KIBr6 (C2/m), Cs substituting for K, 1 in 4; DFT (r2SCAN); theoretical widest gap near the Fermi level: 1.209 eV; theoretical gap between filled and empty levels: 1.209 eV
ScNbC₂ (P6₃/mmc, hexagonal), (112̄0) surface, 6.4 Å film; DFT (r2SCAN); work function: 3.50 eV
MgCdSeTe (R3m, rhombohedral), (112̄0) surface, 8.8 Å film; r²SCAN+D3(BJ)-ATM; electron affinity: 3.50 eV
YSc₂ZrSb₂ (I4mm, tetragonal); WC; density of states within about 0.4 eV of the Fermi level: 1.087 states/eV per atom
Cs₂RbNbOF₅ (I4mm, tetragonal), (100) surface, 9.9 Å film; AM05; work function: 0.92 eV
V₄C₃ (Cmmm, orthorhombic), neutral hydrogen in an interstitial position, 28-atom cell; TM; density of states within about 0.4 eV of the Fermi level: 0.568 states/eV per atom
La₂Rh₂Au (Cmmm, orthorhombic), (110) surface, 7.6 Å film; WC (remark: doubtful: it includes the strain energy of another functional's geometry); surface energy: 1.41 J/m2
Ag2InBS4 (I-4); DFT (PBEsol); bulk modulus: 79 GPa
ZrPd₃Ge₂ (Pmc2₁, orthorhombic), substitutional aluminum impurity at the germanium site (next to 8 Pd and 1 Zr), 1 in 8; DFT (PBEsol); density of states within about 0.4 eV of the Fermi level: 0.568 states/eV per atom
Mo₂SnS₆ (P3m1, trigonal), neutral missing sulfur atom (site 4 of 6), 36-atom cell, from the pure elements; rVV10; defect formation energy: 3.45 eV
Hf3PdNi2Al3 (P-62m); r²SCAN+rVV10; theoretical band gap: 0.00 eV
PdNiCu₂ (R3̄m, rhombohedral), (101̄0) surface, 5.2 Å film; WC; density of states within about 0.2 eV of the Fermi level: 0.972 states/eV per atom; spin polarisation near the Fermi level: -47.29 %; largest spin moment on one atom: 0.651 μB
Zr₅RuSb₃ (P6₃/mcm, hexagonal), neutral missing antimony atom, 36-atom cell, from the pure elements; DFT (r2SCAN); defect formation energy: 3.16 eV
AuPS₂, 2D form; DFT (r2SCAN) (remark: doubtful); ionization energy: 5.04 eV
Rb₂Sb₂SSe₃ (P1, triclinic), substitutional iodine impurity at the selenium site (site 1 of 3), 1 in 12; hybrid DFT (HSE06); theoretical widest gap near the Fermi level: 1.249 eV; theoretical gap between filled and empty levels: 1.249 eV; net spin moment of the cell: 1 μB; largest spin moment on one atom: 0.312 μB
Ag₄AlGaB₂S₈ (C2, monoclinic); PET-OMAD-S (machine-learned potential); volume: 18.2 Å³/atom